Simulation summary

SiF$_4$* → SiF$_3$* + F* on Si-terminated tetragonal WSi$_2$(112) with 14.5 preadsorbed Si atoms/nm² (1.24 nm² cell) was studied in r²SCAN+rVV10//rev-vdW-DF2 (remark: the same calculation in rev-vdW-DF2 missed its lab check on clean surfaces' barriers; the surface itself rearranges; an adsorbed state may be short-lived; the barrier may be far too high, as the path may not begin at the reactant's lowest pose; the search may have missed a lower arrangement of the layer; DFT didn't follow the whole path), where its reverse activation barrier from the separately adsorbed products equals 1.80 eV.

Within LAK ΔSCF on r²SCAN geometries, an In atom (neighbours O at 2.07, 2.09, 2.15, 2.20 and 2.23 Å; nearest metal Ga at 3.18 Å) in amorphous In-Ga oxide (In:Ga = 1:2) (defect-free, quenched sample 4) (remark: not checked against measurements; a learned potential made the glass) is found to have an In 3d BE shift vs. mean In BE of the defect-free film of 0.02 eV.

aqueous acid attack by H$_3$O⁺ on cluster-modeled SiO$_2$ (SiF$_3$-OSi(OH)$_3$) with hydrolytic Si-O bond rupture (4 further explicit waters, etchant at 1 mol/L, associative path) was studied in r²SCAN-D4/SMD//B3LYP-D4 (remark: this method missed its lab check; probably too high, as the hydronium must stay beside the bond), where its relative Gibbs energy of TS4 (Si-O bond breaking, 25 °C, separated reactants set to zero) equals 45.1 kJ/mol and its G(product complex) − G(separated reactants) at 25 °C equals 30.1 kJ/mol.

A Ga dangling bond (backed by three As) with Si in place of the Ga (charge +1; spin moment 1 μB; 1.0 Å into the In0.5Ga0.5As from the interface; nearest its centre are Si at 0.0 Å, As at 2.4 Å and As at 2.4 Å) in a stack of Al$_2$O$_3$ on (110)-oriented In$_{0.5}$Ga$_{0.5}$As was studied in PBEsol on HSE06 geometries (remark: atoms' shifts narrowly missed their lab check; one small model of the interface; the alloy is an ordered stand-in), where its mean initial-state Ga 2p core-electron binding energy shift (ΔCEBE) induced by the defect on 2 atoms lying 4.1 Å from its centre equals 0.33 eV, its mean initial-state O 1s core-electron binding energy shift (ΔCEBE) induced by the defect on 2 atoms lying 4.3 Å from its centre equals 0.20 eV, its defect-induced initial-state O 1s core-level shift for one atom 4.4 Å from the defect center equals 0.21 eV and its mean initial-state Al 2p core-electron binding energy shift (ΔCEBE) induced by the defect on 2 atoms lying 4.5 Å from its centre equals 0.15 eV.